Calculated properties

HSE06 ΔSCF on r2SCAN+rVV10 geometries run on aminated monoclinic HfO2(001), with 3.8 bridging NH2 and 3.8 bridging OH per nm², F atom (bonded to Si; accepting an H bond from N) of intact adsorbed SiF4, coverage 0.95 per nm² (remark: not checked against measurements; the surface is metastable, as it has a lower form) finished: F 1s XPS chemical shift referenced to the F atom bonded to Si in the free SiF4 molecule = -3.78 eV
PBEsol ΔSCF on r2SCAN+rVV10 geometries run on bare monoclinic ZrO2(-111), F atom (bonded to Si; F-Si 1.63 Å) of intact adsorbed SiF4, coverage 0.75 per nm² (remark: not checked against measurements; at best metastable, as a reacted form is lower) finished: F 1s XPS chemical shift referenced to the F atom bonded to Si in the free SiF4 molecule = -4.06 eV